Computed values

| Formula | Space group | Method | Theoretical blueshift of the absorption onset from the bandgap [eV] | Photon energy at which the direct absorption coefficient reaches 10 μm⁻¹ [eV] | Direct absorption coefficient at 589 nm [per μm] | Ideal solar cell efficiency η (thickness L = 0.5 μm, direct absorption) [%] |
|---|---|---|---|---|---|---|
| Na2CdRhF8 | Cmmm | r2SCAN shifted to the HSE06 gap | 0.37 | 4.94 | 0.00 | 5.7 |